DFT results

Crystal & Space group & System & Theory & Remark & Result \\
\hline
Ga4Ti2Sc & I4/mmm, #139 & neutral antisite scandium on the gallium sublattice (Sc_{Ga}), 28-atom supercell, elemental reference states & GGA-PBEsol & - & defect formation energy 1.48 eV \\
C11b PdTi2 & - & yttrium at the titanium position (Y_{Ti}), on 1 of 18 sublattice sites & PET-OMAD-S (machine-learned potential) & - & substitution energy 0.95 eV \\
CaIrO3-type MgGeO3 & - & ruthenium at the germanium position (Ru_{Ge}), on 1 of 6 sublattice sites & LDA & - & net spin moment of the cell 1.997 μB \\
ScRhAs & P-62m & (10-10) surface, 5.7 Å film & r2SCAN+SOC & doubtful: it includes the strain energy of another functional's geometry & surface energy 1.70 J/m² \\
Al2Ga2Mg & I4/mmm, #139 & - & HSE & - & calculated band gap 0.00 eV \\
GaCrV6 & Pm-3, #200 & - & MACE-MPA-0 (machine-learned potential) & - & shear modulus (Hill average) 52.73 GPa; Young's modulus (Hill average) 137.9 GPa; elastic constant C11 215.4 GPa; elastic constant C12 71.09 GPa; elastic constant C44 42.67 GPa; Poisson's ratio (Hill average) 0.307 \\
Sc2GeO5 & C2/c, #15 & neutral oxygen vacancy (V_{O}) (site 7 of 8), 48-atom host supercell & HSE & - & calculated widest gap near the Fermi level 3.801 eV; calculated gap between filled and empty levels 2.295 eV \\
SnAgLu(10-10) surface & P63mc, #186 & 8.0 Å thick film & r2SCAN+SOC & - & density of states within about 0.2 eV of the Fermi level 0.513 states/eV per atom \\
TaHf2S3Te3 & Cm, #8 & free-standing 2D crystal, 2L & HSE06+D3(BJ) & - & calculated band gap 0.00 eV \\
TaZrAlO6(100) surface & P42nm, #102 & 9.3 Å thick film & r2SCAN+D3(BJ)-ATM & - & surface energy 1.50 J/m² \\
ZnRuHf2 & P4/mmm, #123 & - & r²SCAN & doubtful & mean Fermi velocity 3.907 10⁵ m/s \\
SnTi2O6(10-10) surface & P-31m, #162 & 13.0 Å thick film & GGA-PBEsol & - & surface energy 1.74 J/m² \\
ordered Hf0.4Zr0.6S0.2Se1.8 & Cm, #8 & - & MGGAC & - & calculated band gap 0.94 eV \\
BiSr4Cs2SbO10 & C2/m, #12 & - & vdW-DF3-opt1 & - & highest zone-centre vibration of the computed cell 668.0 cm⁻¹; energy of mixing from CsSr2BiO5 and CsSr2SbO5 in the Immm structure 0.209 meV/atom \\
Sc3RhAu2 & P4/mmm & (110) surface, 9.3 Å film & HSE12s+SOC & - & calculated band gap 0.00 eV \\
InAu4Sc5(101) surface & P4/mmm, #123 & 6.6 Å thick film & r²SCAN & - & density of states within about 0.2 eV of the Fermi level 0.752 states/eV per atom \\